At the PBE level, chromium orthoniobate (CrNbO4) (space group Cmmm, orthorhombic) (spins antiparallel between neighbouring (110) planes) shows a magnetic moment per atom of 0.00 μB/atom.
According to r2SCAN, LiLaTi2O6 (space group I-42m, tetragonal) (at a pressure of 3 GPa) has a volume of 11.1 Å3/atom.
According to SevenNet-l3i5 (machine-learned potential), perovskite potassium trifluoromagnesate has a ΔHf of -3.33 eV/atom.
According to PBEsol, A-site-ordered perovskite calcium copper titanium oxide has a magnetic moment per atom of 0.15 μB/atom.
At the PET-OMat-S (machine-learned potential) level, Pt4Ni2Ge2Si (space group Amm2, orthorhombic) shows a Voigt–Reuss–Hill shear modulus of 46.50 GPa, a Hill Young's modulus EH of 128.0 GPa, a Poisson's ratio from the Hill-averaged bulk and shear moduli of 0.376, a speed of sound (longitudinal, polycrystalline) of 4.146 km s⁻¹, a shear sound speed (polycrystalline) of 1.847 km s⁻¹ and a Debye temperature ΘD from the average sound velocity of 254.5 K.
At the revPBE level, CdNaO2 (space group P4/mmm, tetragonal) shows a near-Fermi-level density of states (DOS, window half-width ≈ 0.2 eV) of 0.983 states/eV per atom and an average vF of 1.947 10⁵ m/s.
According to PBEsol, Ge2SiC (space group P-4m2, tetragonal) (biaxially strained by +1% in the (100) plane) has a volume of 16.6 Å3/atom.
At the LDA level, Ag2ClBr (space group R-3m) (+3% biaxial strain in the (0001) plane, other dimensions held) shows a theoretical direct gap Eg,dir of 0.483 eV.
According to PET-OMat-S (machine-learned potential), NiTiSb (space group F-43m) has a ΔHf of -0.50 eV/atom.
According to CHGNet 0.3.0 (machine-learned potential), ordered Zr0.5Ti0.5Si (space group Pmc2_1, orthorhombic) (+1% uniaxial strain parallel to [100]) has an E_strained − E_unstrained of 0.377 meV atom⁻¹ and a stress along the uniaxial loading direction (positive for tension) of 0.679 GPa.
At the PBE level, NbOS (space group Cmmm, orthorhombic) (at a pressure of 9 GPa) shows a near-Fermi-level density of states (DOS, window half-width ≈ 0.2 eV) of 0.498 states/eV per atom.
At the HSE06@PBE level, silicon(IV) oxide (SiO2) (space group P6_322, hexagonal) (biaxially strained by +2.4% in the (10-10) plane) shows a theoretical band gap of 7.12 eV. Experiment gives unstrained SiO2 (phase not stated) a band gap of 9.0 eV (indirect).
At the PBE+D3(BJ) level, AuGaSeTe (space group P-3m1, trigonal) shows a volume of 24.7 Å3/atom.
According to PBE, Ni (space group Fm-3m) has an incompressibility of 195 GPa. As measured, Ni (Fm-3m) has a bulk modulus of 186 GPa (300 K).
At the PBE level, ordered AlP0.5As0.5 (space group Cm, monoclinic) shows a theoretical band gap of 1.47 eV.
According to PBE, WS2 (space group P63/mmc) (-3% biaxial strain in the (0001) plane) has a theoretical direct gap Eg,dir of 2.194 eV. In the lab, unstrained WS2 (P63/mmc) shows a smallest direct gap of 2.0 eV (300 K, A exciton transition energy, exciton binding not added).